First-principles data

## epsilon-TaN [P6/mmm, No. 191]
DFT (r2SCAN) results
magnetic moment: 0.0 μB per atom

## Br1 Li5 Te2 [Imm2, No. 44]
HSEsol results
magnetic moment: 0.0 μB per atom